DFT results

hexagonal SrAgP [P63/mmc, hexagonal], hole carriers | HSE06 + spin-orbit coupling | 900 K Seebeck coefficient when doped to 1e+18 carriers per cubic centimeter 481 μV/K | 900 K Seebeck coefficient when doped to 1e+19 carriers per cubic centimeter 332 μV/K | 900 K Seebeck coefficient when doped to 1e+20 carriers per cubic centimeter 154 μV/K
BiInSe2 [C2/m], electrons | r2SCAN + spin-orbit coupling (remark: The undoped crystal's own electrons and holes change the coefficient by 10 μV/K or more up to 10²⁰ per cm³ at 300 K, up to 10²⁰ at 600 K and up to 10²⁰ at 900 K, and the second set's often at heavier doping and lower temperature too. Those values, of which some even have their sign reversed, hang on the overlap, and on giving electrons and holes the same relaxation time. r2SCAN can close a real gap. HSE06 gives these bands no gap) | 900 K Seebeck coefficient when doped to 1e+18 carriers per cubic centimeter 23 μV/K | 900 K Seebeck coefficient when doped to 1e+19 carriers per cubic centimeter 21 μV/K | 900 K Seebeck coefficient when doped to 1e+20 carriers per cubic centimeter 0 μV/K | 900 K Seebeck coefficient when doped to 1e+21 carriers per cubic centimeter -48 μV/K
BaAg2SiTe3S [Cm], holes | HSE06 + spin-orbit coupling | 900 K Seebeck coefficient when doped to 1e+18 carriers per cubic centimeter 541 μV/K | 900 K Seebeck coefficient when doped to 1e+19 carriers per cubic centimeter 346 μV/K | 900 K Seebeck coefficient when doped to 1e+20 carriers per cubic centimeter 173 μV/K | 900 K Seebeck coefficient when doped to 1e+21 carriers per cubic centimeter 86 μV/K
AlRhO3 [P63/mmc], electrons | HSE06 + spin-orbit coupling | 900 K Seebeck coefficient when doped to 1e+18 carriers per cubic centimeter -811 μV/K | 900 K Seebeck coefficient when doped to 1e+19 carriers per cubic centimeter -613 μV/K | 900 K Seebeck coefficient when doped to 1e+20 carriers per cubic centimeter -415 μV/K | 900 K Seebeck coefficient when doped to 1e+21 carriers per cubic centimeter -222 μV/K